Relaxed structures from a DFT study of interstitial H near the interface of Al2O3 on In-terminated InP(001)

They can include metastable forms and reference structures, such as a clean host or a free molecule. Learned potentials proposed many of the starting structures, and made any amorphous part.

A periodic cell (Al116H5In112O196P96, charge -1), relaxed in HSE06:
525
Lattice="11.8136 11.8136 0 -11.8136 11.8136 0 0.3338 0.4991 31.6408" pbc="T T T"
O -4.232 10.589 0.006
In 0.376 11.884 0.006
In -11.304 11.991 0.005
In -5.407 5.584 0.053
O 7.848 10.814 0.057
H -2.738 18.842 0.098
In -0.186 6.223 0.213
In -2.809 14.91 0.183
In -0.026 17.753 0.193
In -2.787 3.065 0.273
In -5.776 11.9 0.345
In 2.747 14.917 0.253
In 2.767 3.413 0.408
In 6.049 11.833 0.404
In -2.962 9.122 0.679
In -8.891 9.105 0.92
In 2.934 9.083 0.97
In 8.758 9.303 1.113
P 4.469 16.449 1.565
P 4.384 4.922 1.671
P -4.521 7.409 1.733
P 7.412 13.546 1.729
P -4.442 13.606 1.674
P 1.49 1.692 1.828
P -1.494 4.651 1.771
P -1.322 10.721 1.765
P 10.631 10.757 1.841
P 1.416 13.451 1.819
P -1.551 16.48 1.774
P 1.388 19.218 1.817
P 1.355 7.451 1.901
P 7.14 7.616 1.907
P -7.295 10.653 1.984
P 4.52 10.657 2.043
In -6.012 15.161 3.063
In -0.001 3.172 3.25
In -2.926 12.101 3.154
In -0.032 14.999 3.224
In 5.885 15.028 3.18
In 3.065 17.86 3.213
In -3.082 17.994 3.242
In -2.983 6.089 3.267
In -5.859 8.984 3.286
In -0.042 9.137 3.259
In 8.969 12.103 3.257
In 0.007 20.897 3.311
In 2.949 6.062 3.352
In -8.866 12.129 3.371
In 2.918 12.129 3.368
In 5.957 9.111 3.516
P -4.454 4.626 4.748
P -1.496 7.602 4.723
P -4.37 10.557 4.667
P -7.312 13.605 4.718
P -1.511 13.556 4.734
P 1.522 16.44 4.696
P -4.485 16.458 4.716
P -1.487 19.399 4.732
P -1.462 1.758 4.798
P 1.437 4.621 4.805
P -7.393 7.581 4.752
P 4.361 7.633 4.841
P -10.289 10.539 4.782
P 1.478 10.559 4.78
P 7.479 10.676 4.818
P 4.476 13.577 4.762
In -5.865 12.049 6.141
In 0.022 0.229 6.215
In 2.981 3.181 6.224
In -5.891 6.126 6.222
In -0.016 6.145 6.223
In 5.905 6.145 6.21
In -2.939 9.101 6.193
In 8.906 9.105 6.224
In -0.019 12.069 6.186
In -2.983 15.024 6.192
In 2.972 15.014 6.229
In 0.042 17.943 6.167
In -2.961 3.201 6.253
In -8.826 9.083 6.25
In 2.933 9.12 6.292
In 5.949 12.104 6.254
P 1.507 1.699 7.702
P -1.481 4.677 7.723
P 4.444 4.667 7.707
P -4.416 7.628 7.684
P 1.455 7.619 7.727
P 7.402 7.629 7.683
P -7.332 10.584 7.677
P -1.47 10.575 7.683
P 4.454 10.607 7.714
P 10.373 10.572 7.714
P -4.417 13.513 7.683
P 1.484 13.526 7.683
P -1.457 16.482 7.66
P 4.446 16.483 7.714
P 1.494 19.417 7.696
P 7.405 13.554 7.764
In 0.011 15.009 9.147
In -2.915 17.971 9.136
In 0.023 3.188 9.158
In 2.967 6.144 9.158
In -2.94 6.169 9.174
In -5.881 9.104 9.163
In -0.01 9.11 9.174
In 5.929 9.105 9.158
In -8.823 12.041 9.161
In 8.897 12.047 9.183
In -2.932 12.053 9.156
In 2.964 12.07 9.172
In -5.882 15.003 9.153
In 5.925 15.037 9.204
In 2.976 17.958 9.171
In 0.028 20.903 9.169
P 1.482 4.687 10.642
P 4.465 7.604 10.637
P -4.396 10.569 10.645
P 1.471 10.592 10.643
P -7.355 13.532 10.64
P -1.442 13.52 10.642
P -4.389 16.494 10.621
P 1.479 16.498 10.638
P 4.472 19.417 10.647
P 1.496 22.39 10.644
P -4.402 4.703 10.667
P -1.455 7.622 10.668
P 7.413 10.566 10.65
P 4.441 13.547 10.654
P 10.381 13.522 10.659
P -1.44 19.421 10.652
In -2.899 3.222 12.095
In 2.97 3.21 12.08
In 0.024 6.15 12.148
In 5.967 6.15 12.121
In -2.932 9.092 12.126
In 2.944 9.072 12.054
In 8.887 9.078 12.109
In 11.844 12.042 12.15
In -5.846 12.081 12.099
In 5.957 12.084 12.096
In -2.9 15.032 12.085
In 2.958 15.032 12.098
In 2.956 20.879 12.071
In 0.016 12.053 12.155
In 0.029 17.959 12.15
In 5.958 17.98 12.161
P -7.356 10.546 13.481
P 4.438 10.553 13.473
P 1.49 1.778 13.586
P -1.434 4.655 13.635
P 4.469 4.656 13.569
P 1.498 7.647 13.623
P 7.473 7.586 13.637
P -1.486 10.562 13.624
P 10.331 10.552 13.608
P -4.362 13.578 13.566
P 1.48 13.594 13.596
P 7.44 13.584 13.563
P -1.43 16.459 13.63
P 4.46 16.473 13.588
P 1.505 19.452 13.629
P -4.336 7.599 13.659
In 5.963 9.173 14.949
In -8.789 12.065 14.904
In 3.013 12.065 14.916
In 2.99 6.119 15.027
In -5.836 9.18 14.978
In 8.894 12.107 15.047
In -0.056 9.049 15.113
In -2.91 12.117 15.074
In -5.881 14.995 15.053
In 5.93 14.999 15.064
In 2.989 17.933 15.052
In -0.057 20.855 15.105
In 0.018 3.199 15.155
In -2.877 6.083 15.173
In 0.017 15.014 15.171
In -2.874 17.892 15.157
P 4.585 7.591 16.427
P 1.389 10.755 16.389
P -7.168 13.281 16.437
P 4.634 13.291 16.448
P 4.605 19.397 16.441
P 1.397 22.561 16.367
P -4.536 10.768 16.485
P 7.254 10.772 16.451
P 1.56 4.694 16.577
P 10.386 13.469 16.628
P -4.397 16.391 16.624
P 7.404 16.403 16.641
P 1.555 16.509 16.598
P -1.33 7.457 16.732
P -1.412 13.47 16.658
P -1.332 19.269 16.72
In 2.938 9.112 17.441
In 2.953 20.926 17.421
In 8.792 9.116 17.507
In -3.004 9.115 17.565
In -8.769 14.741 17.634
In 3.048 14.754 17.664
In 6.301 6.437 17.938
In -5.51 6.444 17.989
In 8.815 14.796 18.141
In 0.301 0.453 18.151
In 0.311 12.268 18.204
In -2.99 14.801 18.156
O 1.493 19.746 18.346
In 0.455 6.159 18.431
O 1.468 7.943 18.367
In 6.032 12.157 18.449
In 0.452 17.976 18.45
In -5.76 12.157 18.456
O -4.525 8.108 18.622
O 7.276 8.108 18.573
O 1.497 2.031 18.757
O 1.525 13.837 18.795
O -4.026 13.197 19.14
O 7.754 13.211 19.129
O -7.386 15.106 19.137
O 4.416 15.125 19.179
H -2.223 4.043 19.262
O -9.118 10.111 19.291
O 2.674 10.119 19.308
O 8.623 10.214 19.334
H -2.235 15.882 19.273
O -3.175 10.203 19.396
O 3.375 5.966 19.657
O -7.498 12.47 19.729
O 3.404 17.814 19.71
Al 1.323 20.789 19.732
Al 1.295 8.981 19.76
O -6.175 10.238 19.829
O 5.631 10.243 19.8
O 4.31 12.48 19.752
O 0.683 4.596 19.885
Al -4.676 9.287 19.95
Al 7.131 9.283 19.9
O 0.718 16.403 19.897
O -5.757 17.615 19.934
Al 4.586 4.793 19.983
O -0.409 9.332 20.036
Al 4.593 16.621 20.029
O 6.069 17.625 19.991
O -0.377 21.149 19.992
O -0.279 11.777 20.117
O 11.507 11.783 20.063
Al 1.105 2.915 20.218
Al 10.092 10.636 20.306
Al -7.838 10.823 20.309
Al 3.969 10.828 20.314
Al 1.128 14.727 20.251
Al -1.711 10.65 20.366
O -0.112 6.94 20.64
O -0.107 18.735 20.599
Al -7.45 14.019 20.723
Al 4.355 14.025 20.757
Al 7.941 13.218 20.939
O -0.425 2.459 20.976
Al -3.848 13.196 20.955
O -0.411 14.271 20.98
Al 3.074 6.781 21.128
O 2.256 8.3 21.093
O -5.572 13.946 21.105
O 6.23 13.976 21.118
O 2.247 20.117 21.095
O 2.58 2.919 21.205
Al 3.094 18.615 21.186
O 9.5 12.245 21.311
O 2.59 14.749 21.261
Al 0.432 5.486 21.376
O -4.659 8.218 21.412
O 7.144 8.205 21.357
O -2.288 12.242 21.354
Al 0.445 17.299 21.38
Al 6.188 6.684 21.504
Al -0.867 8.327 21.531
Al -0.861 20.13 21.473
Al -5.625 6.703 21.565
O -7.066 15.788 21.562
O 4.749 15.818 21.617
O -2.263 21.324 21.573
O -2.263 9.563 21.684
O -3.29 14.846 21.678
O 8.516 14.857 21.674
Al -0.458 12.622 21.841
Al 11.343 12.603 21.768
O -8.659 10.628 21.962
O 3.177 10.621 21.978
Al -1.574 3.243 22.111
O 2.097 5.623 22.112
O 4.532 6.885 22.115
O -4.522 11.903 22.114
O 7.282 11.94 22.122
Al -1.562 15.056 22.111
Al -5.134 15.444 22.102
Al 6.676 15.462 22.116
O 2.093 17.454 22.14
O 4.543 18.751 22.193
O -7.561 12.947 22.309
O 4.265 12.948 22.335
O -0.899 4.869 22.377
O -0.881 16.678 22.386
O -10.602 12.707 22.511
O -4.908 17.216 22.508
O 6.932 17.223 22.543
Al 3.049 4.051 22.573
Al 2.156 9.231 22.613
O 1.24 12.694 22.553
Al 3.061 15.905 22.627
O -1.956 19.174 22.614
Al 2.118 21.063 22.6
O -1.981 7.366 22.659
Al -3.376 8.546 22.732
O 0.34 9.029 22.691
Al -3.356 20.352 22.652
O 0.307 20.846 22.667
Al -5.881 12.839 22.765
Al 5.939 12.868 22.803
Al -2.881 11.442 23.014
Al 8.916 11.507 22.993
Al -8.995 12.115 22.968
Al 2.848 12.1 23.003
O -0.984 11.432 23.244
O 10.806 11.453 23.176
O -0.864 2.28 23.42
O -0.845 14.046 23.392
O -5.333 14.433 23.54
Al -1.542 5.992 23.64
O 6.49 14.469 23.563
Al -1.558 17.816 23.631
O 1.591 3.702 23.745
O 4.14 4.73 23.834
O 2.883 8.077 23.767
O 8.522 9.951 23.829
O 1.609 15.529 23.803
O 2.815 19.919 23.788
Al 1.004 2.015 23.93
Al 3.813 6.54 23.942
O -3.348 9.933 23.927
O 4.133 16.634 23.889
Al -0.095 22.024 23.947
Al -0.037 10.196 23.989
Al 1.054 13.829 23.962
Al 3.787 18.429 24.041
O -4.223 19.483 23.994
O -4.275 7.649 24.053
O -3.022 12.876 24.135
O 8.786 12.916 24.142
Al -4.459 5.93 24.21
O 1.798 10.32 24.215
Al -4.561 17.781 24.194
O 1.732 22.183 24.173
O -2.843 5.113 24.42
O -2.883 16.95 24.362
O -5.708 12.185 24.529
O -9.062 13.05 24.501
O 2.789 13.052 24.531
O -0.082 6.33 24.582
O 6.123 12.227 24.563
O -0.103 18.137 24.61
Al -4.53 13.491 24.768
Al 7.287 13.535 24.8
Al 1.187 5.069 24.865
O 5.287 6.792 24.871
Al 1.175 16.89 24.925
Al -1.531 13.381 25.054
Al 10.261 13.432 25.075
O 5.142 18.666 25.122
Al 2.409 8.958 25.229
Al 2.336 20.859 25.211
Al 8.157 8.922 25.265
O 0.224 1.385 25.383
O 2.632 5.908 25.374
Al -3.723 8.884 25.366
O -0.81 9.505 25.406
O 0.248 13.203 25.396
Al -6.783 16.421 25.365
O -5.026 16.537 25.359
Al 5.003 16.559 25.446
O 6.782 16.615 25.427
O -0.836 21.368 25.4
O 2.6 17.738 25.48
O 6.345 9.545 25.567
O -2.357 19.346 25.702
O -2.379 7.512 25.762
O -5.515 9.512 25.754
Al -3.291 15.871 25.797
Al -3.303 4.089 25.91
Al -0.43 7.73 25.873
O -1.601 15.072 25.892
Al -0.458 19.568 25.856
O -1.617 3.29 25.957
Al -5.834 11.224 26.006
Al 6.04 11.223 26.028
Al -8.186 13.269 26.028
Al 5.402 8.134 26.057
Al 3.681 13.272 26.056
O -7.238 14.816 26.096
O 4.57 14.877 26.122
O -4.018 14.253 26.215
O 1.266 8.284 26.35
O 3.74 8.766 26.33
O -8.179 8.976 26.328
O 7.789 14.291 26.256
O 1.223 20.127 26.337
O 1.038 4.27 26.445
Al -6.533 8.164 26.35
O -2.079 12.187 26.44
O 9.707 12.247 26.45
O 1.002 16.111 26.51
O -7.304 11.879 26.705
O 4.549 11.85 26.707
O 8.599 9.672 26.865
Al -1.507 10.446 26.888
Al 10.252 10.504 26.881
Al 0.705 0.978 26.994
O 4.552 5.337 27.021
O -3.172 9.63 26.951
Al 0.73 12.799 27.009
Al 2.65 5.095 27.122
Al -0.409 3.594 27.235
O -0.667 6.491 27.186
Al -2.426 6.573 27.25
O 6.623 7.435 27.191
O 0.258 11.167 27.216
Al -0.469 15.41 27.245
Al 2.602 16.924 27.225
O 4.519 17.167 27.154
Al -2.46 18.421 27.198
O 0.214 22.985 27.243
O -4.956 12.039 27.342
O -9.474 13.304 27.277
O 2.376 13.279 27.294
O -3.037 16.778 27.315
O -0.69 18.429 27.255
O -5.088 7.444 27.361
O 6.914 12.057 27.371
O -3.102 4.976 27.455
Al -3.397 12.925 27.502
Al 8.424 13.03 27.552
Al 2.629 8.095 27.732
Al 2.568 20.002 27.683
Al -6.967 15.488 27.855
Al 4.821 15.451 27.893
O -0.32 1.997 28.022
O 1.976 6.428 28.079
O -0.284 13.825 28.051
Al 7.641 8.809 28.21
O 1.972 18.326 28.193
O 4.374 19.59 28.219
O 3.092 3.828 28.343
Al 5.663 6.295 28.26
Al -3.929 8.713 28.344
Al 5.694 18.071 28.286
O -0.897 9.335 28.385
O 3.08 15.612 28.411
Al 0.343 6.113 28.548
O 4.205 7.548 28.47
Al 5.367 12.154 28.502
Al -6.487 12.278 28.476
O -5.488 16.351 28.515
O -0.996 21.233 28.47
O 6.095 9.651 28.619
O -6.967 13.949 28.619
O 4.878 13.873 28.592
O -2.925 14.321 28.584
O 6.269 16.347 28.606
Al 0.283 18.009 28.628
O -2.963 19.238 28.614
O -2.809 7.336 28.74
O 8.764 14.415 28.746
Al -3.732 15.895 28.74
O -0.111 4.424 28.819
O 2.019 9.541 28.815
Al 0.417 10.396 28.768
O -0.14 16.283 28.823
O 1.963 21.379 28.816
Al 0.365 22.244 28.809
Al 3.062 13.721 28.931
Al -8.788 13.812 28.908
Al 7.985 15.972 28.931
O -5.337 9.651 28.994
O -2.758 11.947 28.985
O 9.177 12.049 28.984
O 3.688 11.933 29.307
O -8.161 11.975 29.266
Al -1.416 13.106 29.328
Al 10.508 13.151 29.387
Al -6.549 8.54 29.578
Al 5.197 8.497 29.575
Al -1.859 20.189 29.638
Al -1.6 8.304 29.718
O 8.462 9.503 29.696
O -0.166 7.089 29.833
O -0.148 11.745 29.827
O 6.151 7.031 29.876
O -3.069 9.423 29.864
Al -8.799 10.527 29.902
Al 3.037 10.488 29.948
Al -4.019 10.956 29.861
Al 7.997 11.152 29.946
O -5.449 12.111 29.936
O -0.113 23.6 29.893
O -5.878 6.943 29.99
O 6.428 12.032 29.986
O -0.3 18.96 29.955
O 1.709 2.173 30.11
O 1.753 13.945 30.143
Al 0.52 15.22 30.115
Al 0.561 3.513 30.21
O -3.26 16.481 30.29
O -3.694 4.734 30.649
O -7.678 9.344 30.607
O -0.933 2.533 30.746
O 4.171 9.347 30.695
O -0.937 14.257 30.717
H 4.32 14.656 30.924
H -7.627 14.882 30.958
O 1.261 4.75 31.248
O 1.298 16.457 31.162
O -9.727 10.846 31.352
O 2.083 10.829 31.378
O -1.314 8.309 31.496
In -4.783 17.783 31.549
O -1.841 20.088 31.492
